{"formula": "second transition state in the aqueous cleavage of the Si-O bond of Si(CH2CH2CF3)(OH)2-OSiH3 (a cluster model of a low-k film or a silane's monolayer) by HF with H3O⁺", "case": "3 further explicit waters, etchant at 1 mol/L, its parts already together, associative path; at this point: H transfer", "xc": "B3LYP-D4/C-PCM", "distance between the central Si and the leaving O [angstrom]": 1.836, "absolute value of the imaginary frequency [cm⁻¹]": 429}
{"formula": "the third intermediate in the aqueous cleavage of the Si-O bond of SiF3-OSi(OH)3 (a cluster model of SiO2) by water", "case": "6 further explicit waters, in pure water, associative path; at this point: adduct", "xc": "B3LYP-D4/C-PCM", "distance between the central Si and the leaving O [angstrom]": 1.916}
{"formula": "second intermediate in the aqueous cleavage of the Si-O bond of Si(CH3)(OH)2-OSiH3 (a cluster model of a low-k organosilicate) by HF", "case": "4 further explicit waters, etchant at 1 mol/L, associative path; at this point: adduct", "xc": "B3LYP-D4/C-PCM", "distance between the central Si and the leaving O [angstrom]": 1.985, "Si-F bond length (entering group) [angstrom]": 1.704, "∠(new ligand–central atom–leaving group) [°]": 173}
{"formula": "first transition state for hydrolysis of the Si-O bond of the SiGe cluster model SiH(GeH3)2-OH in aqueous solution", "case": "3 further explicit waters, in pure water, associative path; at this point: Si-O forms and 2 H transfers", "xc": "B3LYP-D4/C-PCM", "distance between the central Si and the leaving O [angstrom]": 1.712, "absolute value of the imaginary frequency [cm⁻¹]": 413, "incipient Si–O bond length [angstrom]": 1.778, "angle between the forming bond and the leaving-group bond [°]": 91}
{"formula": "intermediate formed during F⁻-induced Si–O scission of the SiO2 model cluster Si(OSiH3)(OH)2-OSiH3 in water", "case": "4 further explicit waters, etchant at 1 mol/L, associative path; at this point: adduct", "xc": "B3LYP-D4/C-PCM", "distance between the central Si and the leaving O [angstrom]": 1.762, "Si-F bond length (entering group) [angstrom]": 1.747, "∠(new ligand–central atom–leaving group) [°]": 178}
{"formula": "seventh transition state in the aqueous cleavage of the Si-O bond of Si(NH2)2(OH)-OSiH3 (a cluster model of silicon oxynitride) by H3PO4 with H3O⁺", "case": "3 further explicit waters, etchant at 1 mol/L, its parts already together, associative path; at this point: H transfer", "xc": "B3LYP-D4/C-PCM", "distance between the central Si and the leaving O [angstrom]": 1.826, "absolute value of the imaginary frequency [cm⁻¹]": 505}
{"formula": "the gas-phase protolysis SiH(N(CH3)2)3 + CH3OH → SiH(N(CH3)2)2(OCH3) + HN(CH3)2", "xc": "ωB97X-D3(BJ)", "length of the new silicon–oxygen bond in the first reaction product [angstrom]": 1.65, "Mayer bond order of the new Si-O bond in the first product": 1.15, "Hirshfeld stockholder charge on the first product's silicon atom [e]": 0.44, "H-N bond length in the second product (bond formed by the reaction) [angstrom]": 1.01, "BO_Mayer(H–N) of the new bond in product 2": 0.98}
{"formula": "TS2 for aqueous Si–O hydrolysis of SiF3-OSi(OH)3 (SiO2 cluster model) by H2O", "case": "no further explicit waters, etchant at 1 mol/L, associative path; at this point: H transfer", "xc": "B3LYP-D4/C-PCM", "distance between the central Si and the leaving O [angstrom]": 1.826, "absolute value of the imaginary frequency [cm⁻¹]": 1424}